When AgCu3O2 [Cmce] (uniaxial strain ∥ [100]: +2%, transverse dimensions constant) is calculated with GGA-PBEsol, the calculated E_g^dir is 0.482 eV.